{"formula": "K2SrSnS4", "sg": "I-42m", "case": "-3% biaxial strain in the (001) plane", "xc": "WC", "strain-induced change in total energy [meV atom⁻¹]": 8.705, "mean in-plane stress (negative in compression) [GPa]": -1.794}
{"formula": "La2RhAu", "sg": "R3m", "xc": "LDA+SOC", "cell volume per atom [Å³ per atom]": 26}
{"formula": "Hf3TiN", "sg": "Pm-3m", "xc": "DFT (PBEsol)", "cell volume per atom [Å³ per atom]": 17}
{"formula": "Li2Ta3Nb3O16", "sg": "C2", "xc": "DFT (PBEsol)", "⟨ε_∞⟩": 5.451, "directionally averaged long-wavelength refractive index": 2.335}
{"formula": "rock-salt TiN", "sg": "Fm-3m", "measured": "formation enthalpy -337.86 kJ/mol (298 K)", "xc": "PET-OMAD-S (machine-learned potential)", "formation energy from the elements [eV per atom]": -2.0}
{"formula": "Cu4Sn", "sg": "I4/m, tetragonal", "case": "+1.6% biaxial strain in (001), no Poisson relaxation", "xc": "DFT (PBEsol)", "calculated band gap [eV]": 0.0}
{"formula": "Lu2Sn2O7", "sg": "C2/m, monoclinic", "xc": "r2SCAN meta-GGA", "min. optical phonon freq. at Γ (imag. as negative) [cm^-1]": 62.56, "⟨ε_∞⟩": 3.480, "directionally averaged long-wavelength refractive index": 1.865}
{"formula": "PbGe5Si2", "sg": "Pmm2, orthorhombic", "xc": "DFT (PBEsol)", "remark": "without LO-TO splitting", "highest optical phonon frequency at Γ [cm^-1]": 387}